At the optB88-vdW//r²SCAN+rVV10 level, the reaction BuCHCH2 → C6H11* + H* (by C-H scission; BuCHCH2 = 1-hexene) on bare tungsten(110) (1.13 nm² cell) (remark: r2SCAN+rVV10 missed its lab check on barriers) shows an activation barrier relative to the adsorbed state of 0.35 eV and a TS energy relative to separated reactants of -1.61 eV.
According to RPBE//r²SCAN+rVV10, the etch step (*Si)3SiH + MeOH(g) → (*Si)3Si(OCH3) + H2(g) (MeOH replacing H) on Si(111) with every top Si atom bearing a single H (1.15 nm² cell) (remark: r2SCAN+rVV10 missed its lab check on barriers) has an Ea from the adsorbed state of 1.69 eV, a TS energy relative to separated reactants of 1.84 eV, a reverse barrier from the adsorbed products of 2.12 eV and an effective activation energy Ea,eff (largest uphill climb from any state to a later one, desorption included) of 1.84 eV.
At the optB88-vdW//r²SCAN+rVV10 level, the reaction O-H* + Si2H6 → O-SiH2(SiH3)* + H2 on a-Si₂N₂O with mixed termination (1.7 NH₂ + 3.4 OH + 3.4 NH per nm²) (1.18 nm² cell) (remark: r2SCAN+rVV10 missed its lab check on barriers; its edge-sharing tetrahedra may be unusually reactive; one patch of a glass that a learned potential made; the slab has a lower form) shows an activation barrier relative to the adsorbed state of 1.46 eV and a TS energy relative to separated reactants of 0.88 eV.
At the r²SCAN+rVV10 level, the reaction imidazole → C3H3N2* + H* (by C-H scission) on bare copper(111) (0.88 nm² cell) (remark: this method missed its lab check on barriers) shows an activation barrier relative to the adsorbed state of 1.08 eV and a TS energy relative to separated reactants of 0.05 eV.
According to HSE06-D3(BJ)//r²SCAN+rVV10, the etch step *AlF3 + HF(g) → *AlF3-F + H (on 1 O) (HF splitting its H-F bond) on fluorinated α-Al2O3(0001), with 15.3 bridging F per nm² (1.37 nm² cell) (remark: not checked against measurements; a lower path may exist; a surface atom is also pulled from its site) has an Ea (from the adsorbed state) of 4.01 eV and a barrier height relative to the separated reactants of 3.87 eV.
At the optB88-vdW//r²SCAN+rVV10 level, the reaction O-H* + MoCl5 → O-MoCl4* + HCl at a full inhibitor layer of bis(dimethylamino)dimethylsilane (bound by SiMe2(NMe2)2 + H* → SiC4H12N* + C2H7N; 3.1 per nm²), less one molecule per cell, on a-Ta₂O₅ slab with 4.7 surface OH per nm² (1.27 nm² cell) (remark: not checked against measurements; an unconfirmed saddle; one patch of a glass that a learned potential made; other bonds change too; the adsorbed precursor is ionized, so this holds only at about one per cell; the slab has a lower form) shows an activation barrier relative to the adsorbed state of 0.30 eV.
According to optB88-vdW//r²SCAN+rVV10, the reaction hexyne → C6H9* + H* (by C-H scission; hexyne = 3-hexyne) on bare Pt(111) (1.07 nm² cell) (remark: r2SCAN+rVV10 missed its lab check on barriers; its electronic state is in doubt) has an activation barrier relative to the adsorbed state of 1.02 eV and a TS energy relative to separated reactants of -1.77 eV.
According to ωB97M-V//r²SCAN+rVV10, the reaction OH* + BuPO3H2 → O2P(OH)Bu* + H2O (BuPO3H2 = butylphosphonic acid) on methylated a-SiO₂ representing SiOCH, with surface densities of 2.8 nm⁻² for Si-CH₃ and 1.4 nm⁻² for OH (1.45 nm² cell) (remark: r2SCAN+rVV10 missed its lab check on barriers; one patch of a glass that a learned potential made; the slab may have a lower form) has an activation barrier relative to the adsorbed state of 0.78 eV and a TS energy relative to separated reactants of -0.51 eV.
According to RPBE//r²SCAN+rVV10, the reaction Hf(OtBu)4 → Hf(OtBu)3* + OtBu* (Hf(OtBu)4 = tetrakis(tert-butoxo)hafnium) on bare Ru(0001) (1.57 nm² cell) (remark: r2SCAN+rVV10 missed its lab check on barriers; a lower path may exist; crowded by its periodic images; the saddle may be that of another motion) has an activation barrier relative to the adsorbed state of 0.38 eV and a TS energy relative to separated reactants of 2.40 eV.
At the ωB97M-V//r²SCAN+rVV10 with a CCSD(T) cluster correction level, the reaction N-H* + Si(nPr)(OMe)3 → N-Si(nPr)(OMe)2* + MeOH (first ligand exchange) on β-Si₃N₄ (0001) surface with NH₂ and NH densities of 6.0 and 6.0 nm⁻², respectively (1.50 nm² cell) (remark: r2SCAN+rVV10 missed its lab check on barriers; a higher saddle may lie on the way) shows an Ea from the adsorbed state of 1.26 eV, a transition state energy with respect to the isolated reactants of 0.45 eV, a reverse barrier from the adsorbed products of 1.02 eV and a maximum uphill energy along the full pathway through desorption, from any state to any later one of 1.26 eV.
At the optB88-vdW//r²SCAN+rVV10 level, the reaction [C4H9S]* + WF6 → F* + [C4H9S]WF5 at a full inhibitor layer of butanethiol (bound by BuSH → C4H9S* + ½ H2; 5.6 per nm²) on bare TiN(100) (1.78 nm² cell) (remark: not checked against measurements; from a constrained structure, not a true saddle; its electronic state is in doubt; the constraint may raise the top; the reference layer relaxed to a lower form; the top may be a constrained point on the way into the layer) shows an activation barrier relative to the adsorbed state of 1.78 eV.
At the ωB97M-V//r²SCAN+rVV10 level, the reaction hexyne → C6H10* (in which its C bonds to the surface's O; hexyne = 3-hexyne) on hydroxylated m-ZrO₂(-111) with 4.5 bridging OH/nm² (1.33 nm² cell) (remark: r2SCAN+rVV10 missed its lab check on barriers) shows an activation barrier relative to the adsorbed state of 1.46 eV and a TS energy relative to separated reactants of 0.60 eV.
According to ωB97M-V//r²SCAN+rVV10, the reaction Hf(NMe2)4 → Hf(NMe2)3* + NMe2* (with further changes of bonds; Hf(NMe2)4 = tetrakis(dimethylamido)hafnium) on hydroxylated monoclinic HfO₂(-111) surface with 2.3 terminal and 2.3 bridging OH groups per nm² (1.31 nm² cell) (remark: r2SCAN+rVV10 missed its lab check on barriers) has an activation barrier relative to the adsorbed state of 0.81 eV and a TS energy relative to separated reactants of -2.53 eV.
At the RPBE//r²SCAN+rVV10 level, the reaction Me* → CH2* + H* (ligand's decomposition on a metal; following CH4 → Me* + H) on clean (110) surface of Mo (1.12 nm² cell) shows an energy barrier of 0.69 eV and an activation energy for the back reaction of 0.80 eV.
At the ωB97M-V//r²SCAN+rVV10 level, the reaction SiH2Cl2(g) → SiH2Cl* + Cl* (dissociative adsorption; SiH2Cl goes to the C atom and Cl to the Si atom) at the two atoms of one dimer (bare Si and bare C) on otherwise H-covered Si(001)-2×1 (2.36 nm² cell) (remark: r2SCAN+rVV10 missed its lab check on barriers) shows an Ea from the adsorbed state of 0.08 eV, a transition state energy with respect to the isolated reactants of -0.46 eV, an activation energy for the back reaction of 2.07 eV and an energetic span of the reaction path (largest rise from any state to a later one) of 0.08 eV.
According to HSE06-D3(BJ)//r²SCAN+rVV10, the reaction Ge-H* + HfCl4 → Ge-HfCl3* + HCl on hydrogen-passivated Si₀.₅Ge₀.₅(100)-(2×1) surface with a single H on every dimer atom (1.22 nm² cell) (remark: r2SCAN+rVV10 missed its lab check on barriers; one random arrangement of the alloy) has an activation barrier relative to the adsorbed state of 1.42 eV and a TS energy relative to separated reactants of 0.68 eV.
At the PBE0-D3(BJ) on r²SCAN+rVV10 geometries level, the reaction Si-O + NH3 → Si-NH2 + H-O of one molecule with one Si-O bond in Al₂SiO₅ (amorphous) (at one 1.57 Å bond picked for a low transition state, with the attacked Si bonded to 4 O, and the leaving O to 1 Si and 1 Al at an angle of 147° to the bond) (remark: barely checked against measurements; a learned potential made the glass; other bonds change too; probably about 0.2 eV too low, to judge by coupled cluster on molecules; the search is unsure in glasses with a metal; includes the molecule's move from another atom, where it may react more easily; the attacked bond doesn't fully break) shows a ΔE‡ relative to the molecule's lowest minimum beside the bond of 1.48 eV.
At the rev-vdW-DF2//r²SCAN+rVV10 level, the ligand transfer F* + BCl3 → Cl* + BFCl2, which hands Cl to the added Al atom (originally bonded to 5 F; already with 2 Cl in place of as many F) on α-AlF3(01-12) with one added AlF3 unit (1.92 nm² cell) (remark: r2SCAN+rVV10 missed its lab check on barriers; a higher saddle may lie on the way; the barrier may be largely the molecule's release from another site) shows an Ea from the adsorbed state of 1.37 eV, a TS energy relative to separated reactants of 0.54 eV and an effective activation energy Ea,eff (largest uphill climb from any state to a later one, desorption included) of 1.37 eV.